DFT results

formula	space group	case	theory	remark	change in relaxed ideal work of fracture per Se atom (energy at the new surface minus that in the bulk, negative if embrittling) [eV]	change in relaxed work of separation ΔW_sep/W_sep,0 relative to the pure crystal [%]
Rh	Fm3̄m	cleavage through a sheet of Se on Rh sites in the (111) plane, Se coverage 4.0 atoms nm⁻² or 1 per 4 primitive 1×1 cells, no net cell charge, cleavage through a 2.19 Å interlayer gap	RPBE on rescaled r2SCAN geometries	the same calculation in r2SCAN missed its lab check; may be of another magnetic state	-1.87	-31.8